## scandium trialuminide (space group Pm-3m, cubic), bromine trapped by the scandium vacancy, nearest neighbors of Br: 12 Al
r2SCAN meta-GGA results
partial charge on bromine from Bader analysis: -1.15 e
Br Bader volume: 22.3 Å³

## bare Cu(100), Br atom (bonded to 4 Cu of the surface) of reacted HBr (split into Br (on Cu) and H (on Cu)), coverage 0.99 per nm²
r²SCAN on r²SCAN+rVV10 geometries results
remark: other products may be lower
atoms-in-molecules (AIM) charge on Br in the ground state: -0.47 e
net Bader charge of the core-ionized bromine atom, core-hole charge included: 0.00 e
change in adsorbate Bader electron population from the ground state to the core-hole state (overestimates electron transfer): 0.53